Simulation summary

HSE06 gives a Ga dangling bond (backed by two As and one O) with Si in place of the Ga near the interface of Al2O3 on cation-terminated In0.5Ga0.5As(001) (0.4 Å beneath interface 1 in In0.5Ga0.5As, upper cation-terminated (001) In0.5Ga0.5As–Al2O3 interface) (remark: one site in one model; the defect moves or rebonds away from this site) an integrated spin density in charge state +2 of 0.00 Bohr magnetons, a distance from the Si atom to its nearest bonded neighbor, O, in the +2 charge state of 1.575 Å and an IAO charge of the Si atom, charge state +2 of 0.97 e. r²SCAN+rVV10 predicts that bis(ethylcyclopentadienyl)ruthenium adsorbed on a full inhibitor layer of 3-hexyne (bound by hexyne → C6H9* + ½ H2; 3.3 per nm²) on clean Mo(110) (slab cell with a surface area of 1.54 nm²) (remark: not checked against measurements) has a non-dissociative adsorption energy (negative if bound) of -0.81 eV. DD-r²SCAN predicts that a complex of hydrogen in an interstitial position and a gallium vacancy in gallium(III) nitride (GaN) (total magnetization (μB): 1 for q = -1, 0 for q = -2) has a (-1/-2) CTL above the VBM of 2.03 eV and a (-1/-2) CTL below the CBM of 1.66 eV. transition-state theory on r²SCAN+rVV10 gives the reaction SiH2Cl* → SiH* + HCl(g) (elimination from an adsorbed fragment; the group's Cl leaves with one of its own H atoms) at two bonded surface atoms (Si-SiH2Cl and Si-H) on otherwise H-passivated Si(110) surface (lateral cell area of 1.25 nm²) (remark: not checked against measurements; the products lie above the transition state) a log₁₀ of the first-order rate constant for barrier crossing at 400 °C, in s⁻¹ of -6.5, a log₁₀ of the first-order rate constant for barrier crossing at 600 °C, in s⁻¹ of -1.9, a log₁₀ of the first-order rate constant for barrier crossing at 800 °C, in s⁻¹ of 1.0 and a log₁₀ of the first-order rate constant for barrier crossing at 1000 °C, in s⁻¹ of 3.0.